a-InGaZnO₄ model prepared by cooling at 270 K/ps, O atom (bonded to 3 Ga; to 2 Ga without the defect; 2.72 Å from the defect) at an O vacancy holding one H (charge +1; as H on metal; the missing O was bonded to 1 In and 2 Ga; nearest metals Ga at 1.8 Å, Ga at 2.0 Å, In at 2.5 Å, In at 3.2 Å and Zn at 3.2 Å)
functional: HSE06 on r2SCAN geometries
remark: such values missed their lab check; a learned potential made the glass; includes a lasting rearrangement of the glass
electric quadrupole coupling constant C_Q of the O-17 nucleus: 5.92 MHz

amorphous In-Ga mixed oxide with a molar In-to-Ga ratio of 1:5, O atom (bonded to 3 Ga; 3.57 Å from the defect) at interstitial H (charge -1; as a hydroxyl; nearest metals Ga at 2.6 Å, Ga at 2.6 Å, Ga at 2.7 Å, Ga at 2.8 Å and Ga at 2.8 Å)
functional: LAK on r2SCAN geometries
remark: such values missed their lab check; a learned potential made the glass; metals trap two of the electrons, and in HSE06 such forms are almost never as stable as charge +1; includes a lasting rearrangement of the glass
electric quadrupole coupling constant C_Q of the O-17 nucleus: 5.70 MHz

amorphous In-Ga-Zn oxide (In:Ga:Zn = 1:3:2), O atom (bonded to 3 Ga and 1 Zn; 2.87 Å from the defect) at an O vacancy (charge 0; the missing O was bonded to 1 In, 1 Ga and 1 Zn; nearest metals Ga at 1.4 Å, Zn at 1.6 Å, In at 2.4 Å, Ga at 3.1 Å and In at 3.4 Å)
functional: DFT-r2SCAN
remark: such values missed their lab check; a learned potential made the glass
electric quadrupole coupling constant C_Q of the O-17 nucleus: 3.77 MHz
EFG asymmetry parameter η: 0.27

a-InGaZnO (In:Ga:Zn = 5:1:3), O atom (bonded to 1 Ga and 2 Zn; 3.67 Å from the defect) at an O vacancy (charge 0; the missing O was bonded to 2 In and 2 Zn; nearest metals Zn at 1.7 Å, Zn at 1.8 Å, In at 2.4 Å, In at 2.7 Å and Zn at 2.7 Å)
functional: LAK on r2SCAN geometries
remark: such values missed their lab check; a learned potential made the glass
electric quadrupole coupling constant C_Q of the O-17 nucleus: 4.05 MHz

a-InGaZnO (In:Ga:Zn = 2:1:1), O atom (bonded to 2 In and 1 Ga at 1.90 to 2.11 Å), defect-free, quenched sample 5
functional: r2SCAN with semicore states
remark: such values missed their lab check; a learned potential made the glass
electric quadrupole coupling constant C_Q of the O-17 nucleus: 4.73 MHz

a-InGaZnO (In:Ga:Zn = 2:3:1), O atom (bonded to 2 In and 2 Ga; 3.77 Å from the defect) at interstitial H (charge -1; as H on metal; nearest metals Zn at 1.6 Å, Ga at 1.9 Å, Zn at 2.3 Å, Ga at 2.8 Å and Ga at 3.0 Å)
functional: DFT-r2SCAN
remark: such values missed their lab check; a learned potential made the glass; usually not the lowest form at this charge
electric quadrupole coupling constant C_Q of the O-17 nucleus: -2.48 MHz
EFG asymmetry parameter η: 0.45

a-InGaZnO (In:Ga:Zn = 4:2:3), O atom (bonded to 3 In and 1 Zn at 2.08 to 2.21 Å), defect-free, quenched sample 4
functional: HSE06 on r2SCAN geometries
remark: such values missed their lab check; a learned potential made the glass
electric quadrupole coupling constant C_Q of the O-17 nucleus: 2.02 MHz

amorphous In-Ga mixed oxide with a molar In-to-Ga ratio of 3:1, O atom (bonded to 4 In; 3.30 Å from the defect) at an O vacancy holding two H (charge +2; as one H on metal and a hydroxyl; the missing O was bonded to 2 In and 2 Ga; nearest metals Ga at 2.0 Å, In at 2.2 Å, Ga at 2.2 Å, In at 2.7 Å and Ga at 3.4 Å)
functional: DFT-r2SCAN
remark: such values missed their lab check; a learned potential made the glass
electric quadrupole coupling constant C_Q of the O-17 nucleus: 1.88 MHz
EFG asymmetry parameter η: 0.72